r2SCAN with independent particles and HSE06's gap gives orthorhombic BaAu2GeSe4 (space group #23) a polarization-dependent absorption edge shift of 0.03 eV, an electronic contribution to the relative permittivity at the independent-particle level of 6.90, a theoretical maximum solar cell efficiency for a film 30 nm thick of 3.4 % and an absorption coefficient at 589 nm of 0.26 per μm.

r²SCAN predicts that hexagonal TcRh (space group #187) has a magnetic moment per atom of 0.00 μB per atom.